Computed values

crystal  symmetry  theory  result
Si2 V1 Zr2  P4/mbm, tetragonal  DFT (r2SCAN)  volumetric mass density 5.675 g/cm3; mean nearest-neighbour distance 2.553 Å; lattice parameter along the a axis 6.671 Å; lattice parameter c 3.808 Å; average distance from the Zr site to its 6 nearest neighbors 2.750 Å
Ge1 P4 Ti1 Zn2  I-4, tetragonal  DFT (r2SCAN)  volumetric mass density 3.799 g/cm3; mean nearest-neighbour distance 2.349 Å; lattice parameter along the a axis 5.462 Å; lattice parameter c 10.99 Å; average distance from the Ti site to its 4 nearest neighbors 2.390 Å
Ag1 Al1 Cd2 Se4  Cm, monoclinic  DFT (r2SCAN)  volumetric mass density 5.235 g/cm3; mean nearest-neighbour distance 2.500 Å; lattice parameter along the a axis 15.41 Å; unit-cell parameter b 4.174 Å; lattice parameter c 7.405 Å; cell angle beta (conventional cell) 115.8 °
C1 Te2  Pbcn, orthorhombic  r²SCAN+D3(BJ)  volumetric mass density 4.233 g/cm3; mean nearest-neighbour distance 1.904 Å; lattice parameter along the a axis 6.510 Å; unit-cell parameter b 8.373 Å; lattice parameter c 7.692 Å; Te-site bond distance averaged over the first neighbor shell 1.904 Å